Crystal & Space group & System & Theory & Density of states N(E) averaged over approximately EF ± 0.2 eV [states/eV per atom] & Strain-induced change in total energy [meV per atom] & Average of the two in-plane principal stresses (tension taken as positive) [GPa] \\
\hline
Rh2LaAs2 & No. 129 & under biaxial strain of +1.5% in the (001) plane & DFT-r2SCAN & 0.713 & 4.253 & 2.274 \\